Crystal & Space group & Case & Method & Remark & Result \\
\hline
β-Si$_{3}$N$_{4}$(0001) with NH$_{2}$ and NH coverages of 6.0 and 6.0 nm⁻² & - & etch step (*N)2(*NH)Si(OH) + HF(g) → (*N)(*NH)SiF(OH) + *NH (HF breaking the Si-N back bond (to *N)), cell area 1.50 nm² & HSE06-D3(BJ)//r2SCAN+rVV10 with a CCSD(T) cluster correction & not checked against measurements & adsorption energy E$_{ads}$ before reaction (negative = exothermic) -0.65 eV; energy of the product state with respect to the non-interacting reactants 0.22 eV \\
adsorbed SiCl$_{2}$F$_{2}$ on Si-terminated C54-TiSi$_{2}$(111) & - & - & r2SCAN+rVV10//rev-vdW-DF2 & the same calculation in rev-vdW-DF2 missed its lab check on binding energies & ΔG$_{ads}$ (harmonic approximation, 200 °C, 10 Pa) 0.87 eV; ΔG$_{ads}$ (harmonic approximation, 300 °C, 10 Pa) 1.11 eV; ΔG$_{ads}$ (harmonic approximation, 400 °C, 10 Pa) 1.34 eV \\
a-In-Ga-O (cation ratio In:Ga = 1:1) & - & O atom (bonded to 1 In and 2 Ga; 2.97 Å from the defect) at interstitial H (charge -1; as H on metal; nearest metals In at 1.9 Å, In at 2.0 Å, Ga at 2.6 Å, In at 2.9 Å and Ga at 3.4 Å) & r2SCAN & such values missed their lab check; a learned potential made the glass; usually not the lowest form at this charge; includes a lasting rearrangement of the glass & C_Q(¹⁷O) -4.19 MHz; quadrupolar asymmetry 0.70 \\
dimer-reconstructed Si(100)-(2×1) surface with each dimer atom capped by one F & - & etch step (*Si)SiF3 + HF(g) → *SiH + SiF4(g) (HF breaking the last Si-Si back bond; once the site has reacted with 2 F2; Ge in place of one of the site's Si neighbours), 1.18 nm² supercell & HSE06-D3(BJ)//r2SCAN+rVV10 & r2SCAN+rVV10 missed its lab check on barriers & activation energy E$_{a}$, referenced to the adsorbed state 1.50 eV; energy of the transition state relative to the isolated reactants 1.31 eV; E$_{TS}$ − E$_{products}$(ads) 2.95 eV; overall activation energy with desorption included, taken as the largest climb from any state to a later one 1.50 eV \\
gas-phase oxidative addition RhCp + CH3CH2I → Rh(C2H5)CpI & - & - & ωB97M-V//ωB97X-D3(BJ) & this method missed its lab check on transition metals' reaction enthalpies & molar reaction enthalpy Δ$_{r}$H at T = 298 K -240.9 kJ/mol; reaction Gibbs free energy (T = 100 °C, p = 1 bar) -171.7 kJ/mol; reaction Gibbs free energy (T = 200 °C, p = 1 bar) -152.6 kJ/mol; reaction Gibbs free energy (T = 300 °C, p = 1 bar) -133.7 kJ/mol; reaction Gibbs free energy (T = 400 °C, p = 1 bar) -114.9 kJ/mol \\
lead-doped Hf$_{0.5}$Zr$_{0.5}$O$_{2}$ in the polar Pca2_1 phase, Pb on 9.38% of cation sites with compensating V_O on 4.69% of O sites & - & cell and ions relaxed to zero stress, single Zr$_{15}$Hf$_{14}$Pb$_{3}$O$_{61}$ SQS cell, single-domain state, 1 along the long axis, 3 along P measured from the fluorite phase & HSE06 & not checked against measurements & d$_{33}$ -2.7 pm/V; d$_{31}$ -3.6 pm/V; d$_{32}$ -6.4 pm/V; d$_{15}$ -9.3 pm/V; d$_{24}$ 6.1 pm/V; effective d33,f of a film clamped by its substrate, along c -5.36 pm/V \\
cyclo[CH(CH$_{2}$CH$_{3}$)CH$_{2}$CH$_{2}$CH$_{2}$CH$_{2}$](ads) on Rh(111) & - & - & r2SCAN+rVV10//rev-vdW-DF2 & the same calculation in rev-vdW-DF2 missed its lab check on binding energies; the slab's lower magnetic state isn't used & ΔG$_{ads}$ (harmonic approximation, 200 °C, 10 Pa) 0.09 eV; ΔG$_{ads}$ (harmonic approximation, 300 °C, 10 Pa) 0.35 eV; ΔG$_{ads}$ (harmonic approximation, 400 °C, 10 Pa) 0.60 eV \\
4H-SiC (11$\bar{2}$0) surface with all dangling bonds capped by H & - & reaction SiH3(g) + H* → SiH4(g) (abstraction by a radical) at a surface Si atom, 1.07 nm² supercell & rev-vdW-DF2//r2SCAN+rVV10 & r2SCAN+rVV10 missed its lab check on barriers; a barrierless path may exist & E$_{a}$ (relative to the adsorbed state) 0.11 eV; apparent activation energy (TS relative to the separated reactants) -0.10 eV; barrier for the back reaction of the adsorbed products 0.21 eV; overall reaction barrier, maximum energy rise from any state to a subsequent state, including product desorption 0.18 eV \\
bare Mo(110) versus amorphous SiO2 with 4.1 OH per nm² & - & initial uptake of MoO2Br2 after the inhibitor bis(dimethylamino)dimethylsilane (100 Pa; a layer with a one-molecule gap in each cell wherever it stays), precursor at 10 Pa & transition-state theory on optB88-vdW//r2SCAN+rVV10 (no better than guessing on published processes) & r2SCAN+rVV10 missed its lab check on sticking probabilities; first steps on ideal surfaces, not a film's selectivity; one patch of a glass that a learned potential made; the slab has a lower form; this approach missed its lab check on selectivity; uptake on Mo(110) is rough & log10 of the ratio of the uptake rate on Mo(110) to that on SiO$_{2}$ at 250 °C 4.3 \\
splitting of SiCl(CH$_{3}$)$_{3}$* into co-products SiCl(CH$_{3}$)$_{2}$* and CH$_{3}$* on the (111) face of iridium & - & - & harmonic transition-state theory on rev-vdW-DF2 & this method missed its lab check on barriers; a lower path, on which other bonds change too, may exist & base-10 logarithm of the forward reaction rate constant in s⁻¹ at 200 °C -2.5; base-10 logarithm of the forward reaction rate constant in s⁻¹ at 300 °C 0.0; base-10 logarithm of the forward reaction rate constant in s⁻¹ at 400 °C 1.7; base-10 logarithm of the per-site reverse rate constant in s⁻¹ at 300 °C and unit coverages -9.1; log10 γ at 300 °C, γ = reaction probability per gas-surface collision -10.9 \\
amorphous InGaZnO$_{4}$ & - & O atom (bonded to 2 Ga and 1 Zn; 2.88 Å from the defect) at interstitial H (charge -1; as H on metal; nearest metals In at 2.1 Å, In at 2.1 Å, Zn at 2.7 Å, Ga at 2.7 Å and In at 2.7 Å) & HSE06 on r2SCAN geometries & such values missed their lab check; a learned potential made the glass; usually not the lowest form at this charge & C_Q(¹⁷O) 3.90 MHz \\
wurtzite AlN with Zn on 8.33% of the cation sites and Si on 8.33% of the cation sites & - & (0001) film at +1% biaxial strain, one quasi-random Al40Zn4Si4N48 cell & PBEsol & the same calculation in r2SCAN+rVV10 missed its lab check & in-plane optical dielectric constant (perpendicular to c) 4.73; ε$_{zz}$^∞ (z ∥ c) 4.97 \\
tetragonal P42/nmc HfO$_{2}$ with Lu and Ta substituting 12.5% and 12.5% of the cations, respectively & - & unstressed, disorder represented by a single Hf$_{24}$Lu$_{4}$Ta$_{4}$O$_{64}$ quasirandom cell & PBEsol & not checked against measurements; the tetragonal cell is distorted, and is tetragonal only on average & tr(ε$_{∞}$)/3 5.20 \\
a-In-Ga-O (cation ratio In:Ga = 3:1) & - & O atom (neighbours In at 2.06 Å (which has 4 O), In at 2.09 Å (6 O), Ga at 2.18 Å (5 O), In at 2.22 Å (5 O)), sample 2, generated by quenching, no defect introduced, smeared by 1 eV, energy axis anchored to the peak position measured for ZnO & r2SCAN with half a core hole & not checked against measurements; a learned potential made the glass & O K-edge absorption cross section at the 1st of 3 peaks 1.02 Mb; σ$_{abs}$ at O K-edge peak 2 of 3 0.84 Mb; σ$_{abs}$ at the 3rd of 3 O K-edge peaks 0.82 Mb \\
amorphous In-Ga oxide (In:Ga = 1:2) & - & Ga atom (neighbours O at 1.91, 1.92, 1.94, 1.95 and 1.99 Å; nearest metal Ga at 2.92 Å; 2.41 Å from the defect) at interstitial H (charge +1; as a hydroxyl; nearest metals Ga at 2.4 Å, Ga at 2.4 Å, Ga at 2.7 Å, Ga at 2.8 Å and Ga at 3.0 Å) & r2SCAN & such values missed their lab check; a learned potential made the glass; includes a lasting rearrangement of the glass & nuclear quadrupole coupling constant C_Q of ⁷¹Ga 19.7 MHz; quadrupolar asymmetry 0.25 \\
a-In-Zn-O (cation ratio In:Zn = 1:2) & - & metal atom (of those within 4 Å) whose 1s level changes most at an O vacancy (charge +2) & HSE06 ΔSCF on r2SCAN geometries & not checked against measurements; a learned potential made the glass; some sites aren't minima in HSE06; some sites include a lasting rearrangement of the glass & In 3d binding energy shift scatter (1σ, 4 sites where the selected atom is In) 0.22 eV \\
NH2 adsorbed on Ru(0001) precovered with 1.3 dmbd per nm² & - & 1.59 nm² cell, dmbd: 2,3-dimethylbutadiene & RPBE//rev-vdW-DF2 & the same calculation in rev-vdW-DF2 missed its lab check on clean surfaces & energy of formation from NH$_{3}$(g) and H$_{2}$(g) -0.05 eV \\
elementary step c-(CH$_{2}$CHCHCHCHCH)* → C$_{6}$H$_{6}$* + H* over Mo(110) & - & - & harmonic transition-state theory on RPBE//rev-vdW-DF2 & - & base-10 logarithm of the forward reaction rate constant in s⁻¹ at 200 °C 12.8; base-10 logarithm of the forward reaction rate constant in s⁻¹ at 300 °C 12.9; base-10 logarithm of the forward reaction rate constant in s⁻¹ at 400 °C 12.9; base-10 logarithm of the per-site reverse rate constant in s⁻¹ at 300 °C and unit coverages 4.4 \\
O$_{2}$ molecule at an interstitial site in amorphous InGaZnO with an In:Ga:Zn ratio of 1:3:6 & - & - & HSE06 (relaxed in HSE06) & a learned potential made the glass; not checked against measurements, and a related check on crystals missed & std. dev. of the (0/-2) CTL over sites bordering voids 0.29 eV; std. dev. of the (0/-1) CTL over sites bordering voids 0.32 eV; std. dev. of the (-1/-2) CTL over sites bordering voids 0.38 eV \\
LuRhSn & P$\bar{6}$2m & structure optimized with r2SCAN & LAK + Boltzmann transport with a constant mean free path & the same calculation in r2SCAN missed its lab check & ordinary Hall effect (OHE) coefficient in a weak a-axis magnetic field at 295 K (negative for electrons) 1.24 ×10⁻¹⁰ m³/C; low-field ordinary Hall coefficient R$_{H}$ at 295 K for B ∥ c 8.27 ×10⁻¹⁰ m³/C; orientation-averaged normal Hall coefficient at 295 K (low field, negative for n-type conduction) 3.59 ×10⁻¹⁰ m³/C \\
Cu & Fm$\bar{3}$m & interstitial-substitutional B-P pair (P on the Cu site), 3.40 Å pair in a 108-site cell, 3 host atoms common to both first shells, B–Cu coordination number 6 & r2SCAN & not checked against measurements; the lone B has another site of nearly the same energy & binding energy of the complex (positive if association is favoured) -0.108 eV \\
one Cd atom on free-standing graphene with a divacancy whose 4 rim atoms are replaced by N & - & - & RPBE on r2SCAN+rVV10 geometries & the same calculation in r2SCAN+rVV10 missed its lab check & −ΔE$_{ads}$ at the most stable site, relative to the free atom 0.69 eV; transition-state energy for penetration relative to the free atom 0.21 eV; energy at the global minimum site vs. adatom on the pristine sheet -0.81 eV; ΔE$_{TS}$ for passing through the sheet (ref. adatom on pristine sheet) 0.10 eV \\
amorphous In-Ga-Zn oxide (In:Ga:Zn = 3:1:2) & - & In atom (bonded to 6 O; 3.93 Å from the defect) at an O vacancy holding one H (charge -1; as H on metal; the missing O was bonded to 2 In and 1 Ga; nearest metals Ga at 1.8 Å, In at 2.2 Å, In at 2.4 Å, Ga at 3.4 Å and Zn at 3.5 Å) & r2SCAN & such values missed their lab check, which had only other elements; a learned potential made the glass; it may ionize in a larger cell; metals trap two of the electrons, and in HSE06 such forms are almost never as stable as charge +1; the sign means little, as η is near 1 & ¹¹⁵In nuclear quadrupole coupling constant (C_Q) 258 MHz; quadrupolar asymmetry 0.99 \\
clean Mo(110) vs. β-Si$_{3}$N$_{4}$(0001) bearing 6.0 OH/nm² and 6.0 NH/nm² & - & initial uptake of MoCl5 after the inhibitor (dimethylamino)trimethylsilane (100 Pa; a layer with a one-molecule gap in each cell wherever it stays), precursor gas at 10 Pa & transition-state theory on r2SCAN+rVV10 (no better than guessing on published processes) & this method missed its lab check on sticking probabilities; first steps on ideal surfaces, not a film's selectivity; the slab has a lower form; this approach missed its lab check on selectivity; uptake on Mo(110) may be too high; uptake on hydroxylated Si3N4 is rough & base-10 logarithm of the Mo(110)-to-hydroxylated-Si$_{3}$N$_{4}$ uptake rate ratio at 250 °C 2.4; base-10 logarithm of the Mo(110)-to-hydroxylated-Si$_{3}$N$_{4}$ uptake rate ratio at 400 °C 2.9; base-10 logarithm of the Mo(110)-to-hydroxylated-Si$_{3}$N$_{4}$ uptake rate ratio at 550 °C 3.1 \\
gas-phase ion-pair formation e⁻ + Ge(CH2Ph)Cl3 → GeCl3⁻ + CH2Ph⁺ + e⁻ & - & - & B2GP-PLYP-D3(BJ)//ωB97X-D3(BJ) & not checked against measurements & 0 K thermochemical limit for the reaction 6.24 eV \\
bare AlN(10-10) & - & band of the antisymmetric C-H stretch of CH3 bonded to Si (the lower in wavenumber of 2 such; 2 modes per cell) at the reacting site after the step SiMe3(NMe2) → SiMe3* + NMe2*, 0.9 nm² surface cell & rev-vdW-DF2 & not checked against measurements; the product may have lower forms & integrated IR absorption intensity per cell, polarised along the surface normal 2.3 km/mol \\
methylated amorphous SiO2 (a model of SiOCH), with 2.8 Si-CH3 and 1.4 OH per nm² & - & reaction O-H* + Ru(EtCp)2 → O-Ru(EtCp)* + EtCpH (Ru(EtCp)2 = bis(ethylcyclopentadienyl)ruthenium) at a full inhibitor layer of (diethylamino)trimethylsilane (bound by SiMe3(NEt2) + H* → SiC3H9* + C4H11N; 0.7 per nm²), 1.45 nm² cell, gas at 10 Pa & transition-state theory on r2SCAN+rVV10 & not checked against measurements; one patch of a glass that a learned potential made; the slab may have a lower form; with estimated vibrations & log10 of net reaction events per site per second at 150 °C, disregarding competing reactions -23.8; log10 of net reaction events per site per second at 250 °C, disregarding competing reactions -18.5; log10 of net reaction events per site per second at 350 °C, disregarding competing reactions -15.4 \\
the reaction PH* → H* + P* on Co(0001) & - & - & rev-vdW-DF2 & not checked against measurements & reaction energy at infinite separation of the adsorbed species -0.56 eV \\
zinc- and silicon-codoped wurtzite GaN, with 4.17% and 4.17% of cation sites occupied, respectively & - & unstressed, disorder represented by a single Ga$_{44}$Zn$_{2}$Si$_{2}$N$_{48}$ quasirandom cell & r2SCAN+rVV10 & - & average Z*$_{Born}$(N) for directions perpendicular to c -2.63 e; mean transverse (Born) effective charge Z*$_{T}$ of N for displacement and polarization along c -2.76 e \\
rutile TiO$_{2}$ with 1 Ti replaced by Al and 1 by Ta in a supercell of 8 formula units & - & lowest-energy configuration found, (101) film epitaxially strained to MoO$_{2}$, space group P1, ideal rutile axes, single domain at 0 K and constant strain & PBEsol & the same calculation in r2SCAN+rVV10 missed its lab check; for one orientation of the dopants; undoped rutile TiO2 comes out much too soft & smallest principal static dielectric constant ε$_{s}$,min 81.0; intermediate principal static relative permittivity 125; highest principal value of the static permittivity tensor 183 \\
one W atom on free-standing monolayer 1H-WSe2 with one Se vacancy in the upper face & - & where it lands from above, in a periodic sheet of 80 atoms & HSE06+rVV10 on r2SCAN+rVV10 geometries & - & E$_{HOMO}$ − E$_{vac}$ (atom side) -4.81 eV; E$_{LUMO}$ vs. vacuum level on the side with the atom -3.74 eV \\
bixbyite-structure In$_{2}$O$_{3}$(111) fluorinated to 10.1 F per nm² & - & etch step *InF4 + *O + HF(g) + HF(g) → *InF4-F + *O-H + HF(g) (HF splitting its H-F bond over InF4 and O, with a second HF as the proton's relay), 1.78 nm² supercell & r2SCAN+rVV10 & the saddle covers only a later part of the step; the saddle may be that of another motion; the surface has many forms, and lower ones may exist & net Bader charge on the reacting O atom at the saddle point -1.22 e; net Bader charge on the reacting In atom at the saddle point 2.12 e \\